Computed values

Task: estimate the r2SCAN+rVV10 result for Tl5IBr8 (space group I-4).
Answer: V/N 33.6 Å³ per atom

Q: What does r2SCAN meta-GGA give for NaCl-type ScO?
A: The formation enthalpy is -3.11 eV/atom.